When an In₀.₅Ga₀.₅As₀.₅₆₂₅P₀.₄₃₇₅/In₀.₈₁₂₅Al₀.₁₈₇₅As₀.₀₆₂₅P₀.₉₃₇₅ heterostructure, coherently strained to (001)-oriented InAs₀.₀₆₂₅P₀.₉₃₇₅ is calculated with HSE06+SOC, the band offset CBM(In₀.₈₁₂₅Al₀.₁₈₇₅As₀.₀₆₂₅P₀.₉₃₇₅) − CBM(In₀.₅Ga₀.₅As₀.₅₆₂₅P₀.₄₃₇₅) is 0.297 eV, the band offset VBM(In₀.₅Ga₀.₅As₀.₅₆₂₅P₀.₄₃₇₅) − VBM(In₀.₈₁₂₅Al₀.₁₈₇₅As₀.₀₆₂₅P₀.₉₃₇₅) is 0.355 eV, the calculated band gap Eg of In₀.₅Ga₀.₅As₀.₅₆₂₅P₀.₄₃₇₅ is 0.952 eV and the calculated band gap Eg of In₀.₈₁₂₅Al₀.₁₈₇₅As₀.₀₆₂₅P₀.₉₃₇₅ is 1.604 eV.
We ran a dielectric-dependent hybrid+SOC on a NaNbO₃/AgTaO₃ heterostructure, coherently strained to (001)-oriented SrTiO₃ (remark: this method failed a lab check: barrier for electrons) and found that its band offset CBM(AgTaO₃) − CBM(NaNbO₃) is 0.521 eV.
When a GaAs₁₋ₓPₓ (x = 0.5625)/InₓGa₁₋ₓAs (x = 0.0625) heterostructure, coherently strained to (001)-oriented GaAs is calculated with HSE06+SOC, the band offset CBM(In₀.₀₆₂₅Ga₀.₉₃₇₅As) − CBM(GaAs₀.₄₃₇₅P₀.₅₆₂₅) is -0.329 eV, the band offset VBM(GaAs₀.₄₃₇₅P₀.₅₆₂₅) − VBM(In₀.₀₆₂₅Ga₀.₉₃₇₅As) is -0.190 eV, the calculated band gap Eg of GaAs₀.₄₃₇₅P₀.₅₆₂₅ is 1.711 eV and the calculated band gap Eg of In₀.₀₆₂₅Ga₀.₉₃₇₅As is 1.191 eV.
We ran HSE06+SOC on a Si₁₋ₓGeₓ (x = 0.3125)/Si₁₋ₓGeₓ (x = 0.625) heterostructure, coherently strained to (001)-oriented Si₀.₇₅Ge₀.₂₅ and found that its band offset CBM(Si₀.₃₇₅Ge₀.₆₂₅) − CBM(Si₀.₆₈₇₅Ge₀.₃₁₂₅) is 0.130 eV, its band offset VBM(Si₀.₆₈₇₅Ge₀.₃₁₂₅) − VBM(Si₀.₃₇₅Ge₀.₆₂₅) is -0.326 eV, its calculated band gap Eg of Si₀.₆₈₇₅Ge₀.₃₁₂₅ is 1.009 eV and its calculated band gap Eg of Si₀.₃₇₅Ge₀.₆₂₅ is 0.814 eV.
When a Ge/Zn₀.₆₈₇₅Cd₀.₃₁₂₅S₀.₈₁₂₅Se₀.₁₈₇₅ heterostructure, coherently strained to (110)-oriented Ge is calculated with HSE06+SOC (remark: this method failed a lab check: barrier for electrons), the band offset CBM(Zn₀.₆₈₇₅Cd₀.₃₁₂₅S₀.₈₁₂₅Se₀.₁₈₇₅) − CBM(Ge) is -0.146 eV.
We ran HSE06+SOC on an AlₓGa₁₋ₓP (x = 0.8125)/AlAs₁₋ₓPₓ (x = 0.9375) heterostructure, coherently strained to (110)-oriented AlAs₀.₀₆₂₅P₀.₉₃₇₅ and found that its band offset CBM(AlAs₀.₀₆₂₅P₀.₉₃₇₅) − CBM(Al₀.₈₁₂₅Ga₀.₁₈₇₅P) is -0.098 eV, its band offset VBM(Al₀.₈₁₂₅Ga₀.₁₈₇₅P) − VBM(AlAs₀.₀₆₂₅P₀.₉₃₇₅) is 0.070 eV, its calculated band gap Eg of Al₀.₈₁₂₅Ga₀.₁₈₇₅P is 2.236 eV and its calculated band gap Eg of AlAs₀.₀₆₂₅P₀.₉₃₇₅ is 2.208 eV.
We ran HSE06+SOC on a ZnₓMg₁₋ₓSe (x = 0.75)/ZnS₀.₃₇₅Se₀.₃₇₅Te₀.₂₅ heterostructure, coherently strained to (001)-oriented GaAs and found that its band offset CBM(ZnS₀.₃₇₅Se₀.₃₇₅Te₀.₂₅) − CBM(Zn₀.₇₅Mg₀.₂₅Se) is 0.047 eV, its band offset VBM(Zn₀.₇₅Mg₀.₂₅Se) − VBM(ZnS₀.₃₇₅Se₀.₃₇₅Te₀.₂₅) is -0.481 eV, its calculated band gap Eg of Zn₀.₇₅Mg₀.₂₅Se is 2.543 eV and its calculated band gap Eg of ZnS₀.₃₇₅Se₀.₃₇₅Te₀.₂₅ is 2.109 eV.
When In0.125Ga0.875Sb/Zn0.625Cd0.375S0.25Te0.75 on GaSb(110) is calculated with HSE06+SOC (remark: this method failed a lab check: barrier for electrons), the band offset CBM(Zn₀.₆₂₅Cd₀.₃₇₅S₀.₂₅Te₀.₇₅) − CBM(In₀.₁₂₅Ga₀.₈₇₅Sb) is 0.019 eV.
We ran HSE06+SOC on an InAs/ZnₓMg₁₋ₓTe (x = 0.9375) heterostructure, coherently strained to (110)-oriented InAs (remark: this method failed a lab check: barrier for electrons) and found that its band offset CBM(Zn₀.₉₃₇₅Mg₀.₀₆₂₅Te) − CBM(InAs) is 1.547 eV.
When an AlₓGa₁₋ₓN (x = 0.875)/AlN heterostructure, coherently strained to (0001)-oriented Al₀.₃₇₅Ga₀.₆₂₅N is calculated with HSE06+SOC, the band offset CBM(AlN) − CBM(Al₀.₈₇₅Ga₀.₁₂₅N) is 0.258 eV, the calculated band gap Eg of Al₀.₈₇₅Ga₀.₁₂₅N is 4.996 eV and the calculated band gap Eg of AlN is 5.286 eV.
We ran a dielectric-dependent hybrid+SOC on a β-AlInₓGa₁₋ₓO₃ (x = 0.25)/β-Al₀.₂₅In₀.₂₅Ga₁.₅O₃ heterostructure, coherently strained to (010)-oriented β-Ga₂O₃ and found that its band offset CBM(β-Al₀.₂₅In₀.₂₅Ga₁.₅O₃) − CBM(β-AlIn₀.₂₅Ga₀.₇₅O₃) is -0.622 eV, its calculated band gap Eg of β-AlIn₀.₂₅Ga₀.₇₅O₃ is 5.733 eV and its calculated band gap Eg of β-Al₀.₂₅In₀.₂₅Ga₁.₅O₃ is 5.016 eV.
When an AlₓGa₁₋ₓN (x = 0.625)/InₓAl₁₋ₓN (x = 0.0625) heterostructure, coherently strained to (0001)-oriented AlN is calculated with HSE06+SOC, the band offset CBM(In₀.₀₆₂₅Al₀.₉₃₇₅N) − CBM(Al₀.₆₂₅Ga₀.₃₇₅N) is 0.173 eV, the calculated band gap Eg of Al₀.₆₂₅Ga₀.₃₇₅N is 4.692 eV and the calculated band gap Eg of In₀.₀₆₂₅Al₀.₉₃₇₅N is 4.974 eV.
When a SrHfₓTi₁₋ₓO₃ (x = 0.75)/CaZrO₃ heterostructure, coherently strained to (001)-oriented KTaO₃ is calculated with a dielectric-dependent hybrid+SOC (remark: this method failed a lab check: barrier for electrons), the band offset CBM(CaZrO₃) − CBM(SrHf₀.₇₅Ti₀.₂₅O₃) is 1.100 eV.
When a CdTe/HgₓCd₁₋ₓTe (x = 0.5) heterostructure, coherently strained to (001)-oriented CdTe is calculated with HSE06+SOC, the band offset CBM(Hg₀.₅Cd₀.₅Te) − CBM(CdTe) is -0.591 eV, the band offset VBM(CdTe) − VBM(Hg₀.₅Cd₀.₅Te) is -0.250 eV, the calculated band gap Eg of CdTe is 1.266 eV and the calculated band gap Eg of Hg₀.₅Cd₀.₅Te is 0.425 eV.
We ran HSE06+SOC on an InP/InₓGa₁₋ₓAs (x = 0.75) heterostructure, coherently strained to (110)-oriented InP and found that its band offset CBM(In₀.₇₅Ga₀.₂₅As) − CBM(InP) is -0.375 eV, its band offset VBM(InP) − VBM(In₀.₇₅Ga₀.₂₅As) is -0.536 eV, its calculated band gap Eg of InP is 1.384 eV and its calculated band gap Eg of In₀.₇₅Ga₀.₂₅As is 0.473 eV.
We ran HSE06+SOC on an AlAs₁₋ₓSbₓ (x = 0.6875)/InAs heterostructure, coherently strained to (001)-oriented AlAs₀.₃₁₂₅Sb₀.₆₈₇₅ and found that its band offset CBM(InAs) − CBM(AlAs₀.₃₁₂₅Sb₀.₆₈₇₅) is -1.216 eV, its band offset VBM(AlAs₀.₃₁₂₅Sb₀.₆₈₇₅) − VBM(InAs) is 0.033 eV, its calculated band gap Eg of AlAs₀.₃₁₂₅Sb₀.₆₈₇₅ is 1.495 eV and its calculated band gap Eg of InAs is 0.312 eV.
We ran HSE06+SOC on an In₀.₆₈₇₅Ga₀.₃₁₂₅As₀.₀₆₂₅P₀.₉₃₇₅/InₓGa₁₋ₓP (x = 0.4375) heterostructure, coherently strained to (001)-oriented GaAs and found that its band offset CBM(In₀.₄₃₇₅Ga₀.₅₆₂₅P) − CBM(In₀.₆₈₇₅Ga₀.₃₁₂₅As₀.₀₆₂₅P₀.₉₃₇₅) is 0.236 eV, its band offset VBM(In₀.₆₈₇₅Ga₀.₃₁₂₅As₀.₀₆₂₅P₀.₉₃₇₅) − VBM(In₀.₄₃₇₅Ga₀.₅₆₂₅P) is 0.133 eV, its calculated band gap Eg of In₀.₆₈₇₅Ga₀.₃₁₂₅As₀.₀₆₂₅P₀.₉₃₇₅ is 1.586 eV and its calculated band gap Eg of In₀.₄₃₇₅Ga₀.₅₆₂₅P is 1.955 eV.
When GaAs0.1875Sb0.8125/InP on InP(001) is calculated with HSE06+SOC, the band offset CBM(InP) − CBM(GaAs₀.₁₈₇₅Sb₀.₈₁₂₅) is -0.355 eV, the band offset VBM(GaAs₀.₁₈₇₅Sb₀.₈₁₂₅) − VBM(InP) is 1.109 eV, the calculated band gap Eg of GaAs₀.₁₈₇₅Sb₀.₈₁₂₅ is 0.630 eV and the calculated band gap Eg of InP is 1.384 eV.
When a CdTe/CdSe₁₋ₓTeₓ (x = 0.625) heterostructure, coherently strained to (001)-oriented CdTe is calculated with HSE06+SOC, the band offset CBM(CdSe₀.₃₇₅Te₀.₆₂₅) − CBM(CdTe) is -0.311 eV, the band offset VBM(CdTe) − VBM(CdSe₀.₃₇₅Te₀.₆₂₅) is 0.105 eV, the calculated band gap Eg of CdTe is 1.266 eV and the calculated band gap Eg of CdSe₀.₃₇₅Te₀.₆₂₅ is 1.061 eV.
We ran HSE06+SOC on an In₀.₃₇₅Al₀.₆₂₅As₀.₅₆₂₅P₀.₄₃₇₅/InₓAl₁₋ₓP (x = 0.25) heterostructure, coherently strained to (001)-oriented GaAs and found that its band offset CBM(In₀.₂₅Al₀.₇₅P) − CBM(In₀.₃₇₅Al₀.₆₂₅As₀.₅₆₂₅P₀.₄₃₇₅) is -0.255 eV, its band offset VBM(In₀.₃₇₅Al₀.₆₂₅As₀.₅₆₂₅P₀.₄₃₇₅) − VBM(In₀.₂₅Al₀.₇₅P) is 0.390 eV, its calculated band gap Eg of In₀.₃₇₅Al₀.₆₂₅As₀.₅₆₂₅P₀.₄₃₇₅ is 1.914 eV and its calculated band gap Eg of In₀.₂₅Al₀.₇₅P is 2.049 eV.
When an AlAs₁₋ₓPₓ (x = 0.0625)/AlAs₁₋ₓPₓ (x = 0.1875) heterostructure, coherently strained to (001)-oriented GaAs is calculated with HSE06+SOC, the band offset CBM(AlAs₀.₈₁₂₅P₀.₁₈₇₅) − CBM(AlAs₀.₉₃₇₅P₀.₀₆₂₅) is -0.073 eV, the band offset VBM(AlAs₀.₉₃₇₅P₀.₀₆₂₅) − VBM(AlAs₀.₈₁₂₅P₀.₁₈₇₅) is 0.046 eV, the calculated band gap Eg of AlAs₀.₉₃₇₅P₀.₀₆₂₅ is 1.987 eV and the calculated band gap Eg of AlAs₀.₈₁₂₅P₀.₁₈₇₅ is 1.959 eV.
When an Al₀.₁₂₅Ga₀.₈₇₅As₀.₃₇₅Sb₀.₆₂₅/AlAs₁₋ₓSbₓ (x = 0.5) heterostructure, coherently strained to (001)-oriented InP is calculated with HSE06+SOC, the band offset CBM(AlAs₀.₅Sb₀.₅) − CBM(Al₀.₁₂₅Ga₀.₈₇₅As₀.₃₇₅Sb₀.₆₂₅) is 0.189 eV, the band offset VBM(Al₀.₁₂₅Ga₀.₈₇₅As₀.₃₇₅Sb₀.₆₂₅) − VBM(AlAs₀.₅Sb₀.₅) is 0.549 eV, the calculated band gap Eg of Al₀.₁₂₅Ga₀.₈₇₅As₀.₃₇₅Sb₀.₆₂₅ is 0.828 eV and the calculated band gap Eg of AlAs₀.₅Sb₀.₅ is 1.566 eV.
When In0.125Al0.875As0.625P0.375/GaAs on GaAs(001) is calculated with HSE06+SOC, the band offset CBM(GaAs) − CBM(In₀.₁₂₅Al₀.₈₇₅As₀.₆₂₅P₀.₃₇₅) is -0.040 eV, the band offset VBM(In₀.₁₂₅Al₀.₈₇₅As₀.₆₂₅P₀.₃₇₅) − VBM(GaAs) is -0.638 eV, the calculated band gap Eg of In₀.₁₂₅Al₀.₈₇₅As₀.₆₂₅P₀.₃₇₅ is 1.982 eV and the calculated band gap Eg of GaAs is 1.304 eV.
When an Al₀.₈₁₂₅Ga₀.₁₈₇₅As₀.₆₈₇₅Sb₀.₃₁₂₅/In₀.₇₅Ga₀.₂₅P₀.₈₇₅Sb₀.₁₂₅ heterostructure, coherently strained to (001)-oriented InP is calculated with HSE06+SOC, the band offset CBM(In₀.₇₅Ga₀.₂₅P₀.₈₇₅Sb₀.₁₂₅) − CBM(Al₀.₈₁₂₅Ga₀.₁₈₇₅As₀.₆₈₇₅Sb₀.₃₁₂₅) is -0.561 eV, the band offset VBM(Al₀.₈₁₂₅Ga₀.₁₈₇₅As₀.₆₈₇₅Sb₀.₃₁₂₅) − VBM(In₀.₇₅Ga₀.₂₅P₀.₈₇₅Sb₀.₁₂₅) is 0.097 eV, the calculated band gap Eg of Al₀.₈₁₂₅Ga₀.₁₈₇₅As₀.₆₈₇₅Sb₀.₃₁₂₅ is 1.523 eV and the calculated band gap Eg of In₀.₇₅Ga₀.₂₅P₀.₈₇₅Sb₀.₁₂₅ is 1.059 eV.
We ran HSE06+SOC on an In₀.₅Al₀.₀₆₂₅Ga₀.₄₃₇₅As/In₀.₂₅Al₀.₇₅As₀.₈₇₅Sb₀.₁₂₅ heterostructure, coherently strained to (001)-oriented InP and found that its band offset CBM(In₀.₂₅Al₀.₇₅As₀.₈₇₅Sb₀.₁₂₅) − CBM(In₀.₅Al₀.₀₆₂₅Ga₀.₄₃₇₅As) is 0.762 eV, its band offset VBM(In₀.₅Al₀.₀₆₂₅Ga₀.₄₃₇₅As) − VBM(In₀.₂₅Al₀.₇₅As₀.₈₇₅Sb₀.₁₂₅) is 0.151 eV, its calculated band gap Eg of In₀.₅Al₀.₀₆₂₅Ga₀.₄₃₇₅As is 0.742 eV and its calculated band gap Eg of In₀.₂₅Al₀.₇₅As₀.₈₇₅Sb₀.₁₂₅ is 1.655 eV.
When a MgS₁₋ₓTeₓ (x = 0.4375)/MgSe₁₋ₓTeₓ (x = 0.1875) heterostructure, coherently strained to (001)-oriented InP is calculated with HSE06+SOC, the band offset CBM(MgSe₀.₈₁₂₅Te₀.₁₈₇₅) − CBM(MgS₀.₅₆₂₅Te₀.₄₃₇₅) is -0.212 eV, the band offset VBM(MgS₀.₅₆₂₅Te₀.₄₃₇₅) − VBM(MgSe₀.₈₁₂₅Te₀.₁₈₇₅) is 0.325 eV, the calculated band gap Eg of MgS₀.₅₆₂₅Te₀.₄₃₇₅ is 2.755 eV and the calculated band gap Eg of MgSe₀.₈₁₂₅Te₀.₁₈₇₅ is 2.869 eV.
When a Hg₀.₅Mg₀.₅S₀.₅Se₀.₅/Cd₀.₁₂₅Mg₀.₈₇₅S₀.₈₁₂₅Te₀.₁₈₇₅ heterostructure, coherently strained to (001)-oriented InP is calculated with HSE06+SOC, the band offset CBM(Cd₀.₁₂₅Mg₀.₈₇₅S₀.₈₁₂₅Te₀.₁₈₇₅) − CBM(Hg₀.₅Mg₀.₅S₀.₅Se₀.₅) is 1.259 eV, the band offset VBM(Hg₀.₅Mg₀.₅S₀.₅Se₀.₅) − VBM(Cd₀.₁₂₅Mg₀.₈₇₅S₀.₈₁₂₅Te₀.₁₈₇₅) is 0.153 eV, the calculated band gap Eg of Hg₀.₅Mg₀.₅S₀.₅Se₀.₅ is 1.659 eV and the calculated band gap Eg of Cd₀.₁₂₅Mg₀.₈₇₅S₀.₈₁₂₅Te₀.₁₈₇₅ is 3.071 eV.
We ran HSE06+SOC on a HgₓMg₁₋ₓSe (x = 0.625)/ZnTe heterostructure, coherently strained to (110)-oriented GaSb and found that its band offset CBM(ZnTe) − CBM(Hg₀.₆₂₅Mg₀.₃₇₅Se) is 1.646 eV, its band offset VBM(Hg₀.₆₂₅Mg₀.₃₇₅Se) − VBM(ZnTe) is -0.607 eV, its calculated band gap Eg of Hg₀.₆₂₅Mg₀.₃₇₅Se is 0.914 eV and its calculated band gap Eg of ZnTe is 1.953 eV.
We ran HSE06+SOC on a Hg₀.₅Cd₀.₅S₀.₉₃₇₅Se₀.₀₆₂₅/Zn₀.₂₅Cd₀.₀₆₂₅Mg₀.₆₈₇₅Se heterostructure, coherently strained to (001)-oriented InP and found that its band offset CBM(Zn₀.₂₅Cd₀.₀₆₂₅Mg₀.₆₈₇₅Se) − CBM(Hg₀.₅Cd₀.₅S₀.₉₃₇₅Se₀.₀₆₂₅) is 1.482 eV, its band offset VBM(Hg₀.₅Cd₀.₅S₀.₉₃₇₅Se₀.₀₆₂₅) − VBM(Zn₀.₂₅Cd₀.₀₆₂₅Mg₀.₆₈₇₅Se) is 0.373 eV, its calculated band gap Eg of Hg₀.₅Cd₀.₅S₀.₉₃₇₅Se₀.₀₆₂₅ is 1.117 eV and its calculated band gap Eg of Zn₀.₂₅Cd₀.₀₆₂₅Mg₀.₆₈₇₅Se is 2.972 eV.
When GaAs0.9375P0.0625/In0.375Al0.5625Ga0.0625P on GaP0.6875Sb0.3125(001) is calculated with HSE06+SOC, the band offset CBM(In₀.₃₇₅Al₀.₅₆₂₅Ga₀.₀₆₂₅P) − CBM(GaAs₀.₉₃₇₅P₀.₀₆₂₅) is 0.021 eV, the band offset VBM(GaAs₀.₉₃₇₅P₀.₀₆₂₅) − VBM(In₀.₃₇₅Al₀.₅₆₂₅Ga₀.₀₆₂₅P) is 0.755 eV, the calculated band gap Eg of GaAs₀.₉₃₇₅P₀.₀₆₂₅ is 1.366 eV and the calculated band gap Eg of In₀.₃₇₅Al₀.₅₆₂₅Ga₀.₀₆₂₅P is 2.142 eV.
We ran HSE06+SOC on an InₓGa₁₋ₓP (x = 0.5625)/GaAs heterostructure, coherently strained to (001)-oriented GaAs and found that its band offset CBM(GaAs) − CBM(In₀.₅₆₂₅Ga₀.₄₃₇₅P) is -0.102 eV, its band offset VBM(In₀.₅₆₂₅Ga₀.₄₃₇₅P) − VBM(GaAs) is -0.428 eV, its calculated band gap Eg of In₀.₅₆₂₅Ga₀.₄₃₇₅P is 1.835 eV and its calculated band gap Eg of GaAs is 1.304 eV.
We ran HSE06+SOC on In0.4375Ga0.5625As/InP on InP(110) and found that its band offset CBM(InP) − CBM(In₀.₄₃₇₅Ga₀.₅₆₂₅As) is 0.324 eV, its band offset VBM(In₀.₄₃₇₅Ga₀.₅₆₂₅As) − VBM(InP) is 0.459 eV, its calculated band gap Eg of In₀.₄₃₇₅Ga₀.₅₆₂₅As is 0.601 eV and its calculated band gap Eg of InP is 1.384 eV.